Calculated properties

PBEsol+D3(BJ) predicts that the (010) face of indium gallium nitride In3GaN4 [No. 8] (8.6 Å thick) has an ionization potential of 5.3 eV.
DFT-PBE predicts that the neutral point defect V(C) (next to 3 Hf and 3 Ta) in tantalum niobium hafnium carbide TaNb2HfC3 [No. 160] (28 atoms/cell) has an average DOS within approximately ±0.4 eV of the Fermi level of 0.449 states/eV per atom.